Computed values

formula; case; functional; remark; ¹⁷O quadrupole coupling constant (C_Q) [MHz]
a-InGaZnO4 cooled at a rate of 270 × 10¹² K/s; "O atom (bonded to 1 In and 2 Ga; to 3 Ga without the defect; 3.60 Å from the defect) at interstitial H (charge -1; as a hydroxyl; nearest metals Ga at 2.5 Å, Zn at 2.6 Å, Ga at 2.6 Å, In at 2.8 Å and Ga at 3.0 Å)"; HSE06 on r²SCAN geometries; "such values missed their lab check; a learned potential made the glass; metals trap two of the electrons, and in HSE06 such forms are almost never as stable as charge +1; includes a lasting rearrangement of the glass"; 4.99